DFT results

- fluorite-type PtAl2: TASK (remark: not checked against measurements) areal ballistic conductance for transport normal to the (001) plane 0.919 ×10¹⁵ S/m², areal ballistic conductance for transport normal to the (110) plane 0.897 ×10¹⁵ S/m², areal ballistic conductance for transport normal to the (111) plane 0.924 ×10¹⁵ S/m², average Sharvin conductance per unit area over all plane orientations 0.913 ×10¹⁵ S/m²
- Hf5 In4 Rh2 (No. 55), r2SCAN structure, axes c < a < b: GGA-PBEsol areal ballistic conductance for transport normal to the (111) plane 0.337 ×10¹⁵ S/m²
- Ge3 Ni1 Y1 (No. 65), r2SCAN structure, axes a < c < b: LAK areal ballistic conductance for transport normal to the (001) plane 0.411 ×10¹⁵ S/m², areal ballistic conductance for transport normal to the (100) plane 0.438 ×10¹⁵ S/m², areal ballistic conductance for transport normal to the (010) plane 0.192 ×10¹⁵ S/m², areal ballistic conductance for transport normal to the (110) plane 0.431 ×10¹⁵ S/m², areal ballistic conductance for transport normal to the (101) plane 0.394 ×10¹⁵ S/m², areal ballistic conductance for transport normal to the (011) plane 0.405 ×10¹⁵ S/m²
- Al1 Au1 Lu1 (No. 189), r2SCAN structure: LAK areal ballistic conductance for transport normal to the (0001) plane 0.544 ×10¹⁵ S/m², areal ballistic conductance for transport normal to the (10-10) plane 0.372 ×10¹⁵ S/m², areal ballistic conductance for transport normal to the (11-20) plane 0.380 ×10¹⁵ S/m², areal ballistic conductance for transport normal to the (10-11) plane 0.551 ×10¹⁵ S/m²
- Lu1 Pd2 Si2 (No. 139): RPBE (remark: not checked against measurements) areal ballistic conductance for transport normal to the (001) plane 0.814 ×10¹⁵ S/m², areal ballistic conductance for transport normal to the (100) plane 0.568 ×10¹⁵ S/m², areal ballistic conductance for transport normal to the (110) plane 0.544 ×10¹⁵ S/m², areal ballistic conductance for transport normal to the (101) plane 0.621 ×10¹⁵ S/m², areal ballistic conductance for transport normal to the (111) plane 0.569 ×10¹⁵ S/m², average Sharvin conductance per unit area over all plane orientations 0.663 ×10¹⁵ S/m²
- Au3 Li1 Sn4 (No. 186), r2SCAN structure: r2SCAN+SOC areal ballistic conductance for transport normal to the (0001) plane 0.220 ×10¹⁵ S/m², areal ballistic conductance for transport normal to the (10-10) plane 0.404 ×10¹⁵ S/m², areal ballistic conductance for transport normal to the (11-20) plane 0.410 ×10¹⁵ S/m², areal ballistic conductance for transport normal to the (10-11) plane 0.403 ×10¹⁵ S/m²
- Ba1 Mg2 Si2 (No. 139), r2SCAN structure: HSE06 areal ballistic conductance for transport normal to the (001) plane 0.0851 ×10¹⁵ S/m², areal ballistic conductance for transport normal to the (100) plane 0.106 ×10¹⁵ S/m², areal ballistic conductance for transport normal to the (110) plane 0.107 ×10¹⁵ S/m², areal ballistic conductance for transport normal to the (101) plane 0.106 ×10¹⁵ S/m², areal ballistic conductance for transport normal to the (111) plane 0.106 ×10¹⁵ S/m²
- NiAs-type CuSn (No. 194), r2SCAN structure: HSE06 areal ballistic conductance for transport normal to the (0001) plane 0.814 ×10¹⁵ S/m², areal ballistic conductance for transport normal to the (10-10) plane 0.853 ×10¹⁵ S/m², areal ballistic conductance for transport normal to the (11-20) plane 0.855 ×10¹⁵ S/m², areal ballistic conductance for transport normal to the (10-11) plane 0.826 ×10¹⁵ S/m²
- Ba3 Hg10 In1 (No. 71), r2SCAN structure, axes a < b < c: HSE06 areal ballistic conductance for transport normal to the (001) plane 0.282 ×10¹⁵ S/m², areal ballistic conductance for transport normal to the (100) plane 0.298 ×10¹⁵ S/m², areal ballistic conductance for transport normal to the (010) plane 0.231 ×10¹⁵ S/m², areal ballistic conductance for transport normal to the (110) plane 0.289 ×10¹⁵ S/m², areal ballistic conductance for transport normal to the (101) plane 0.300 ×10¹⁵ S/m², areal ballistic conductance for transport normal to the (011) plane 0.250 ×10¹⁵ S/m²
- Mg1 P1 Pd5 (No. 123), r2SCAN structure: HSE06 areal ballistic conductance for transport normal to the (001) plane 0.427 ×10¹⁵ S/m², areal ballistic conductance for transport normal to the (100) plane 0.332 ×10¹⁵ S/m², areal ballistic conductance for transport normal to the (110) plane 0.351 ×10¹⁵ S/m², areal ballistic conductance for transport normal to the (101) plane 0.392 ×10¹⁵ S/m², areal ballistic conductance for transport normal to the (111) plane 0.390 ×10¹⁵ S/m²
- B1 Rh6 Sn4 (No. 194), r2SCAN structure: LAK areal ballistic conductance for transport normal to the (0001) plane 0.283 ×10¹⁵ S/m², areal ballistic conductance for transport normal to the (10-10) plane 0.174 ×10¹⁵ S/m², areal ballistic conductance for transport normal to the (11-20) plane 0.174 ×10¹⁵ S/m², areal ballistic conductance for transport normal to the (10-11) plane 0.186 ×10¹⁵ S/m²
- Cu2 In1 Y2 (No. 127), r2SCAN structure: r²SCAN areal ballistic conductance for transport normal to the (001) plane 0.652 ×10¹⁵ S/m², areal ballistic conductance for transport normal to the (100) plane 0.458 ×10¹⁵ S/m², areal ballistic conductance for transport normal to the (110) plane 0.438 ×10¹⁵ S/m², areal ballistic conductance for transport normal to the (101) plane 0.665 ×10¹⁵ S/m², areal ballistic conductance for transport normal to the (111) plane 0.651 ×10¹⁵ S/m²
- La1 Rh3 Si2 (No. 191), r2SCAN structure: GGA-PBEsol areal ballistic conductance for transport normal to the (0001) plane 0.689 ×10¹⁵ S/m², areal ballistic conductance for transport normal to the (10-10) plane 0.241 ×10¹⁵ S/m², areal ballistic conductance for transport normal to the (11-20) plane 0.242 ×10¹⁵ S/m², areal ballistic conductance for transport normal to the (10-11) plane 0.584 ×10¹⁵ S/m²
- filled skutterudite LaFe4P12, r2SCAN structure: GGA-PBEsol areal ballistic conductance for transport normal to the (001) plane 0.197 ×10¹⁵ S/m², areal ballistic conductance for transport normal to the (110) plane 0.207 ×10¹⁵ S/m², areal ballistic conductance for transport normal to the (111) plane 0.215 ×10¹⁵ S/m²
- Al1 C2 Ti3 (No. 194): HSE06 (remark: not checked against measurements) areal ballistic conductance for transport normal to the (0001) plane 0.173 ×10¹⁵ S/m², areal ballistic conductance for transport normal to the (10-10) plane 0.452 ×10¹⁵ S/m², areal ballistic conductance for transport normal to the (11-20) plane 0.438 ×10¹⁵ S/m², areal ballistic conductance for transport normal to the (10-11) plane 0.449 ×10¹⁵ S/m², average Sharvin conductance per unit area over all plane orientations 0.374 ×10¹⁵ S/m²
- La1 Pd1 Sb1 (No. 194), r2SCAN structure: HSE06 (remark: without dispersion, so weakly bound layers or chains may lie too far apart; its Fermi surface is small, so slight doping could change this greatly) areal ballistic conductance for transport normal to the (0001) plane 0.0287 ×10¹⁵ S/m², areal ballistic conductance for transport normal to the (10-10) plane 0.0555 ×10¹⁵ S/m², areal ballistic conductance for transport normal to the (11-20) plane 0.0558 ×10¹⁵ S/m², areal ballistic conductance for transport normal to the (10-11) plane 0.0516 ×10¹⁵ S/m²
- NbRuP (Pnma), r2SCAN structure, axes b < a < c: HSE06 areal ballistic conductance for transport normal to the (001) plane 0.126 ×10¹⁵ S/m², areal ballistic conductance for transport normal to the (100) plane 0.174 ×10¹⁵ S/m², areal ballistic conductance for transport normal to the (010) plane 0.184 ×10¹⁵ S/m², areal ballistic conductance for transport normal to the (110) plane 0.188 ×10¹⁵ S/m², areal ballistic conductance for transport normal to the (101) plane 0.159 ×10¹⁵ S/m², areal ballistic conductance for transport normal to the (011) plane 0.177 ×10¹⁵ S/m²
- ε-Cu3Sn (No. 59), with the a axis shorter than b: LAK (remark: not checked against measurements) areal ballistic conductance for transport normal to the (001) plane 0.732 ×10¹⁵ S/m², areal ballistic conductance for transport normal to the (100) plane 0.737 ×10¹⁵ S/m², areal ballistic conductance for transport normal to the (010) plane 0.804 ×10¹⁵ S/m², areal ballistic conductance for transport normal to the (110) plane 0.798 ×10¹⁵ S/m², areal ballistic conductance for transport normal to the (101) plane 0.779 ×10¹⁵ S/m², areal ballistic conductance for transport normal to the (011) plane 0.758 ×10¹⁵ S/m²
- SrHg2In2 (I4/mmm), r2SCAN structure: GGA-PBEsol areal ballistic conductance for transport normal to the (001) plane 0.415 ×10¹⁵ S/m², areal ballistic conductance for transport normal to the (100) plane 0.554 ×10¹⁵ S/m², areal ballistic conductance for transport normal to the (110) plane 0.541 ×10¹⁵ S/m², areal ballistic conductance for transport normal to the (101) plane 0.556 ×10¹⁵ S/m², areal ballistic conductance for transport normal to the (111) plane 0.540 ×10¹⁵ S/m²
- Ni1 P2 Ta1 (No. 62), r2SCAN structure, axes b < a < c: HSE06 areal ballistic conductance for transport normal to the (001) plane 0.238 ×10¹⁵ S/m², areal ballistic conductance for transport normal to the (100) plane 0.326 ×10¹⁵ S/m², areal ballistic conductance for transport normal to the (010) plane 0.296 ×10¹⁵ S/m², areal ballistic conductance for transport normal to the (110) plane 0.309 ×10¹⁵ S/m², areal ballistic conductance for transport normal to the (101) plane 0.321 ×10¹⁵ S/m², areal ballistic conductance for transport normal to the (011) plane 0.295 ×10¹⁵ S/m²
- Au2 Be1 (No. 139): LAK (remark: not checked against measurements) areal ballistic conductance for transport normal to the (001) plane 0.834 ×10¹⁵ S/m², areal ballistic conductance for transport normal to the (100) plane 0.869 ×10¹⁵ S/m², areal ballistic conductance for transport normal to the (110) plane 0.835 ×10¹⁵ S/m², areal ballistic conductance for transport normal to the (101) plane 0.859 ×10¹⁵ S/m², areal ballistic conductance for transport normal to the (111) plane 0.852 ×10¹⁵ S/m², average Sharvin conductance per unit area over all plane orientations 0.858 ×10¹⁵ S/m²
- Ag1 F3 Rb1 (No. 140), r2SCAN structure: HSE06 areal ballistic conductance for transport normal to the (001) plane 0.265 ×10¹⁵ S/m², areal ballistic conductance for transport normal to the (100) plane 0.158 ×10¹⁵ S/m², areal ballistic conductance for transport normal to the (110) plane 0.150 ×10¹⁵ S/m², areal ballistic conductance for transport normal to the (101) plane 0.219 ×10¹⁵ S/m², areal ballistic conductance for transport normal to the (111) plane 0.196 ×10¹⁵ S/m²
- La3B2N4 (Immm), r2SCAN structure, axes a < b < c: HSE06 areal ballistic conductance for transport normal to the (111) plane 0.189 ×10¹⁵ S/m²
- B1 Pd2 (No. 58): LAK (remark: not checked against measurements) areal ballistic conductance for transport normal to the (111) plane 0.548 ×10¹⁵ S/m², average Sharvin conductance per unit area over all plane orientations 0.620 ×10¹⁵ S/m²
- B12 Lu1 (No. 225), r2SCAN structure: r2SCAN+SOC areal ballistic conductance for transport normal to the (001) plane 0.362 ×10¹⁵ S/m², areal ballistic conductance for transport normal to the (110) plane 0.413 ×10¹⁵ S/m², areal ballistic conductance for transport normal to the (111) plane 0.424 ×10¹⁵ S/m²
- Ge2 La1 Rh1 (No. 63), r2SCAN structure, axes c < a < b: LAK areal ballistic conductance for transport normal to the (111) plane 0.586 ×10¹⁵ S/m²
- LaAuIn (P-62m), r2SCAN structure: GGA-PBEsol areal ballistic conductance for transport normal to the (0001) plane 0.378 ×10¹⁵ S/m², areal ballistic conductance for transport normal to the (10-10) plane 0.201 ×10¹⁵ S/m², areal ballistic conductance for transport normal to the (11-20) plane 0.200 ×10¹⁵ S/m², areal ballistic conductance for transport normal to the (10-11) plane 0.348 ×10¹⁵ S/m²
- Sn3 Ti2 (No. 64), r2SCAN structure, axes a < c < b: HSE06 areal ballistic conductance for transport normal to the (111) plane 0.227 ×10¹⁵ S/m²
- TaB (Cmcm), r2SCAN structure, axes c < a < b: LAK areal ballistic conductance for transport normal to the (001) plane 0.553 ×10¹⁵ S/m², areal ballistic conductance for transport normal to the (100) plane 0.439 ×10¹⁵ S/m², areal ballistic conductance for transport normal to the (010) plane 0.545 ×10¹⁵ S/m², areal ballistic conductance for transport normal to the (110) plane 0.456 ×10¹⁵ S/m², areal ballistic conductance for transport normal to the (101) plane 0.483 ×10¹⁵ S/m², areal ballistic conductance for transport normal to the (011) plane 0.555 ×10¹⁵ S/m²
- MnP-type WP (No. 62), r2SCAN structure, axes b < a < c: r²SCAN areal ballistic conductance for transport normal to the (111) plane 0.451 ×10¹⁵ S/m²
- hcp Na, r2SCAN structure: HSE06 areal ballistic conductance for transport normal to the (0001) plane 0.526 ×10¹⁵ S/m², areal ballistic conductance for transport normal to the (10-10) plane 0.525 ×10¹⁵ S/m², areal ballistic conductance for transport normal to the (11-20) plane 0.525 ×10¹⁵ S/m², areal ballistic conductance for transport normal to the (10-11) plane 0.524 ×10¹⁵ S/m²
- Ge1 Rh1 Sc1 (No. 62), r2SCAN structure, axes b < a < c: GGA-PBEsol areal ballistic conductance for transport normal to the (001) plane 0.250 ×10¹⁵ S/m², areal ballistic conductance for transport normal to the (100) plane 0.240 ×10¹⁵ S/m², areal ballistic conductance for transport normal to the (010) plane 0.332 ×10¹⁵ S/m², areal ballistic conductance for transport normal to the (110) plane 0.311 ×10¹⁵ S/m², areal ballistic conductance for transport normal to the (101) plane 0.264 ×10¹⁵ S/m², areal ballistic conductance for transport normal to the (011) plane 0.330 ×10¹⁵ S/m²